DFT results

Within DFT (PBEsol), Al₂V in Cmmm, no. 65 is found to have a vL (polycrystal) of 7.681 km s⁻¹, a transverse sound velocity vt of the polycrystalline aggregate of 4.476 km s⁻¹ and a θD^el of 609.1 K. Cs2TlInCl4 in P2/m was studied in DD-r²SCANH, where its calculated band gap Eg equals 5.11 eV. Ga₄ReMn₃Si₄ in I4mm, no. 107 was studied in DFT (PBEsol), where its Hill-averaged shear modulus GH equals 133.1 GPa, its VRH Young's modulus equals 322.4 GPa, its maximum zone-centre phonon frequency ω_max of the modelled cell equals 455.1 cm⁻¹, its ΔE_mix vs. P4/nmm ReGaSi and P4/nmm MnGaSi equals 19.73 meV/atom, its Poisson's ratio from the Hill-averaged bulk and shear moduli equals 0.211 and its vL (polycrystal) equals 6.651 km s⁻¹. Al₂La₆NO in Fm3̄m, no. 225 was studied in DFT (PBEsol), where its calculated band gap Eg equals 0.00 eV. As measured, unstrained Ag2HgSnS4 (wurtzite-stannite, Pmn21) has a band gap of 1.32 eV. Within HISS, Ag2HgSnS4 in I-42m (+1% uniaxial strain along [001], other dimensions held) is found to have a calculated band gap Eg of 1.55 eV. Within hybrid DFT (HSE06), WScMg₂S₅O in P1, no. 1 is found to have a density of states within about 0.4 eV of the Fermi energy of 0.213 states/eV per atom and a ΔE_mix vs. R3 Mg₂ScWO₆ and R3 Mg₂ScWS₆ of 36.62 meV/atom. Within MACE-MPA-0 (machine-learned potential), Y4Pb7Ge in Cm is found to have a volume per atom of 28.2 Å3/atom. Sn₂Zn₂SbP₃ in C2, no. 5 was studied in PET-OMAD-S (machine-learned potential), where its volume per atom equals 24.1 Å3/atom. Ir₂NbZr₂ in Immm, no. 71 (at the lattice parameters of Zr₂NbCo₂) was studied in DFT (r2SCAN), where its density of states within about 0.2 eV of the Fermi energy equals 0.704 states/eV per atom. AuNi₄Hf in F4̄3m, no. 216 was studied in hybrid DFT (HSE06), where its ΔHf equals -0.35 eV per atom. PdScP in F4̄3m, no. 216 was studied in PBEsol+DMFT, where its maximum dynamically screened moment of a d shell in the paramagnetic state equals 0.000 μB and its largest equal-time local magnetic moment of any d shell equals 0.794 μB. Within DFT (r2SCAN), AlLuY₂O₆ in R3̄, no. 148 (remark: without LO-TO splitting) is found to have an ω_max(Γ) of 697 cm⁻¹. Within DFT (PBEsol), AlWS₄ in Cmmm, no. 65 (+1.8% [100]/[001] shear strain) is found to have a density of states within about 0.2 eV of the Fermi energy of 0.594 states/eV per atom, an energy relative to the unstrained structure of 1.277 meV/atom and a shear stress of 1.211 GPa. Within PET-OMAD-S (machine-learned potential), CdPb₆Se₇ in I4/mmm, no. 139 (remark: without LO-TO splitting) is found to have an ω_max(Γ) of 165 cm⁻¹. Ti₂SbS in R3m, no. 160 was studied in hybrid DFT (HSE06), where its volume per atom equals 17.4 Å3/atom. Within DFT (PBEsol), Ti₂BaKO₆ in Pmm2, no. 25 is found to have a lowest optical phonon frequency at Γ (imaginary shown as negative) of 31.45 cm⁻¹, an EPC constant λ of 0.230 and an electron MFP at 300 K of 3.925 nm. Within DFT (r2SCAN), Nb₄N₄SO₃ in P1, no. 1 is found to have a density ρ of 5.994 g/cm³, a mean distance to the closest neighbouring atom of 2.020 Å, a unit cell dimension a of 5.170 Å, a b of 5.203 Å, a unit-cell edge length c of 5.325 Å and a mean separation ⟨d⟩ between oxygen and its 3 closest neighbors of 2.140 Å. Ga₂CdSiO₆ in R3, no. 146 was studied in optB88-vdW, where its me* equals 0.22 m₀. Within SCAN, K₂Cs₂OBr₂ in I4/mmm, no. 139 is found to have a calculated minimum vertical band gap of 1.611 eV. Within DFT (PBEsol), Pt₈Mo₂WCr in I4/mmm, no. 139 (remark: doubtful: the cell and its end members may not have kept one structure) is found to have a ΔE_mix vs. P4/mmm WMoPt₄ and P4/mmm CrMoPt₄ of -9.173 meV/atom. CdZn₃As₄O₁₄ in P1, no. 1 was studied in DFT (r2SCAN), where its hole effective mass mh* harmonically averaged over directions equals 1.546 m₀ and its maximum zone-centre phonon frequency ω_max of the modelled cell equals 952.6 cm⁻¹. Cu₂Pd₃ in R3̄m, no. 166 (pressurized to 8 GPa) was studied in DFT (PBEsol), where its density of states within about 0.2 eV of the Fermi energy equals 0.876 states/eV per atom. Within DFT (PBEsol), MnFrBr₂Cl in Cmcm, no. 63 (remark: not the ground state) is found to have a ΔHf of -1.36 eV per atom. TaTiGe in I4/mmm, no. 139 was studied in DFT (PBEsol), where its B0 equals 158 GPa.